First-principles data

| Compound | Case | Functional | Remark | Shift of the onset of the O K-edge absorption (relative to the same atom without the defect) [eV] | Shift of the centroid of the O K-edge absorption (relative to the same atom without the defect) [eV] |
|---|---|---|---|---|---|
| a-Ga2O3 | O atom (of a hydroxyl; neighbours Ga at 1.90 Å (which has 4 O), Ga at 2.15 Å (5 O); H at 0.970 Å; 0.97 Å from the defect) at interstitial H (charge +1; as a hydroxyl; nearest metals Ga at 2.4 Å, Ga at 2.6 Å, Ga at 2.6 Å, Ga at 3.1 Å and Ga at 3.4 Å) | r2SCAN with half a core hole | such values missed their lab check; a learned potential made the glass; includes a lasting rearrangement of the glass | 1.97 | 0.80 |